{"formula": "AgHSe", "sg": "Aem2", "xc": "DFT (LDA)", "E_f [eV per atom]": -0.03}
{"formula": "Sr2YAlAg2Se6", "sg": "Cm", "xc": "AM05", "remark": "doubtful: it includes the strain energy of another functional's geometry", "E_f [eV per atom]": -1.29}
{"formula": "Na2ThAs2", "sg": "P-3m1", "xc": "DFT-r2SCAN", "E_f [eV per atom]": -1.06}
{"formula": "Mn2SnS4", "sg": "Cmmm", "xc": "DFT-r2SCAN", "E_f [eV per atom]": -0.86}
{"formula": "rocksalt zinc telluride", "sg": "Fm-3m", "xc": "RPA@r2SCAN", "E_f [eV per atom]": -0.28, "lab value": "ZnTe (F-43m): formation enthalpy -119.3 kJ/mol (298 K)"}
{"formula": "Mg2Ge2PBi2As", "sg": "C2", "xc": "DFT-r2SCAN", "E_f [eV per atom]": -0.12}
{"formula": "Ti2VC", "sg": "P63/mmc", "xc": "r2SCAN+D3(BJ)", "E_f [eV per atom]": -0.40}
{"formula": "Ta2NbW5", "sg": "P-4m2", "xc": "DFT-HSE06", "E_f [eV per atom]": -0.08}
{"formula": "Ba4AsSe2I", "sg": "P2/m", "xc": "PET-OMat-S+D3(BJ) (machine-learned potential)", "E_f [eV per atom]": -1.78}
{"formula": "NaSr2CsCl6", "sg": "R3", "xc": "PET-OMAD-S (machine-learned potential)", "E_f [eV per atom]": -2.27}
{"formula": "In3AsO4", "sg": "P63", "xc": "DFT (LDA)", "remark": "doubtful: it includes the strain energy of another functional's geometry", "E_f [eV per atom]": -1.11}
{"formula": "CuAu2Ag6Sn3", "sg": "C2/m", "xc": "SOGGA", "E_f [eV per atom]": -0.06}
{"formula": "MgZn2S3", "sg": "R3m", "xc": "PET-OMat-S+D3(BJ) (machine-learned potential)", "E_f [eV per atom]": -1.07}
{"formula": "WC-type HfS", "sg": "P-6m2", "xc": "DFT-PBEsol", "E_f [eV per atom]": -1.66}
{"formula": "MgGa2HfO6", "sg": "R3", "xc": "RPA@r2SCAN", "E_f [eV per atom]": -2.75}
{"formula": "Pb5Se4Te", "sg": "R3m", "xc": "AM05", "remark": "doubtful: it includes the strain energy of another functional's geometry", "E_f [eV per atom]": -0.33}
{"formula": "Rb2NaIrCl6", "sg": "I4/m", "xc": "rMS-RPBEl", "E_f [eV per atom]": -1.27}
{"formula": "YSc4", "sg": "I4/mmm", "xc": "DFT-r2SCAN", "E_f [eV per atom]": 0.07}
{"formula": "SrYSi4", "sg": "I-4m2", "xc": "PET-OMat-S (machine-learned potential)", "E_f [eV per atom]": -0.43}
{"formula": "LiBaSeH", "sg": "P4/nmm", "xc": "DFT-HSE06", "remark": "doubtful: it includes the strain energy of another functional's geometry", "E_f [eV per atom]": -1.21}
{"formula": "LuLaC2", "sg": "R-3m", "xc": "MS0", "remark": "doubtful: it includes the strain energy of another functional's geometry", "E_f [eV per atom]": 0.22}
{"formula": "Sc2Ge2Te7", "sg": "C2/m", "xc": "DFT-PBEsol", "E_f [eV per atom]": -0.35}
{"formula": "AlBiSe", "sg": "P21/m", "xc": "DFT (LDA)", "remark": "doubtful: it includes the strain energy of another functional's geometry", "E_f [eV per atom]": -0.39}
{"formula": "Sn2ZrS4Te2", "sg": "P3m1", "xc": "DFT-HSE06", "remark": "doubtful: it includes the strain energy of another functional's geometry", "E_f [eV per atom]": -0.62}
{"formula": "NbRh2Zn", "sg": "I4/mmm", "xc": "DFT-HSE06", "remark": "doubtful: it includes the strain energy of another functional's geometry", "E_f [eV per atom]": -0.72}
{"formula": "half-Heusler NaMgP", "sg": "F-43m", "xc": "AM05", "E_f [eV per atom]": -0.46}
{"formula": "KCoSe2", "sg": "R3m", "xc": "DFT (LDA)", "remark": "doubtful: it includes the strain energy of another functional's geometry", "E_f [eV per atom]": -0.62}
{"formula": "orthorhombic copper germanium selenide", "xc": "DFT-PBEsol", "E_f [eV per atom]": -0.23, "lab value": "formation enthalpy -173.9 kJ/mol, or -0.3004 eV/atom (298 K, EMF)"}
{"formula": "In2GaAl3As4Sb2", "sg": "Cm", "xc": "WC", "remark": "doubtful: it includes the strain energy of another functional's geometry", "E_f [eV per atom]": -0.21}
{"formula": "hafnium monosilicide", "sg": "F-43m", "xc": "SevenNet-l3i5 (machine-learned potential)", "E_f [eV per atom]": 0.64, "lab value": "HfSi (Pnma): formation enthalpy -142 kJ/mol, or -0.737 eV/atom (298 K)"}
{"formula": "Sn5S4Se", "sg": "I4/mmm", "xc": "r2SCAN+SOC", "remark": "doubtful: it includes the strain energy of another functional's geometry", "E_f [eV per atom]": -0.40}
{"formula": "LaScSb", "sg": "I4/mmm", "xc": "DFT-PBEsol", "E_f [eV per atom]": -0.90}